crystal & system & theory & remark & result \\
\hline
amorphous oxide of In and Zn in the atomic ratio 1:1 & O atom (bonded to 3 In at 2.09 to 2.17 Å), sample 5, generated by quenching, no defect introduced & HSE06 on r2SCAN geometries & such values missed their lab check; a learned potential made the glass & ¹⁷O quadrupolar coupling constant C_Q -3.87 MHz \\
amorphous oxide of In and Zn in the atomic ratio 2:1 & O atom (bonded to 3 In and 1 Zn; to 3 In without the defect; 1.71 Å from the defect) at interstitial H (charge +1; as a hydroxyl; nearest metals Zn at 2.3 Å, Zn at 2.4 Å, In at 2.7 Å, Zn at 2.9 Å and In at 2.9 Å) & DFT-r2SCAN & such values missed their lab check; a learned potential made the glass & ¹⁷O quadrupolar coupling constant C_Q -1.34 MHz; asymmetry parameter of the nuclear quadrupole interaction 0.60 \\